First-principles data

Crystal, Symmetry, experiment, Method, Remark, Computed energy band gap [eV]
Na2AuBi, Cmcm, -, r2SCAN+rVV10, -, 0.49
NaBS2O8, "P2/c, No. 13", -, HSE06, -, 8.24
K3Np2O5F2, "I4/mmm, No. 139", -, HSE06, -, 2.62
Ca4NiO6, R-3c, -, HSE06, -, 3.03
Tl3Y3SnS8, "R-3m, No. 166", -, HSE06, -, 0.68
RhPtCu, "P3m1, No. 156", -, r2SCAN, -, 0.00
RbKPbO3, "C2/c, No. 15", -, HSE06, -, 2.89
Ca2LaNbO6, "Pc, No. 7", -, HSE06, -, 5.10
Sc2CoAl8, P4/mmm, -, r2SCAN, -, 0.00
C14H13BrO3, "P-1, No. 2", -, HSE06, -, 4.40
CaCuO2, "P21/c, No. 14", CaCuO2 (P4/mmm): band gap 1.5 eV, HSE06, -, 3.40
SrPbHf2O6, "Imm2, No. 44", -, r2SCAN, -, 3.98
CeU2O6, "P-3m1, No. 164", -, HSE06, -, 0.00
TaNiP2, "Pnma, No. 62", -, r2SCAN, -, 0.00
GaTa4Te6Se2, "Imm2, No. 44", -, HSE06, -, 0.59
AgGaSnS4, I-4, -, HSE06, -, 2.59
K2Na2P2S6, "C2/m, No. 12", -, HSE06, -, 4.11
K2TlGdI6, "C2, No. 5", -, r2SCAN+rVV10, -, 2.53
UHI2, "R3m, No. 160", -, HSE06, -, 2.03
NiNpCl6, "P-31m, No. 162", -, HSE06, -, 3.38
CsScP2SeS6, "C2, No. 5", -, HSE06, -, 2.98
CmPO4, "P21/c, No. 14", -, HSE06, -, 6.98
Ba3Cr2O6, "R-3c, No. 167", -, r2SCAN+U, -, 2.60
SiO2, "P21/c, No. 14", "SiO2 (amorphous, fused silica): band gap 9.0 eV (298 K)", HSE06, -, 7.56
Na2PmYF8, "I-4m2, No. 119", -, r2SCAN, 4f levels left out, 7.75
Cs2EuH4, "I4/mmm, No. 139", -, r2SCAN+rVV10, -, 0.32
ScNb(PO4)2(SO4), "Cc, No. 9", -, HSE06, -, 4.15
Cu3Mg2SbO6, "R-3c, No. 167", -, HSE06, -, 2.50
C12H11BrO2, "P21, No. 4", -, HSE06, -, 4.32
Cs3Pu2Br7, Cmmm, -, HSE06, -, 0.93
Na2NiCl5, "P21/m, No. 11", -, r2SCAN+U+rVV10, -, 0.59
BaCd(SeO3)2, "Pnma, No. 62", -, HSE06, -, 4.64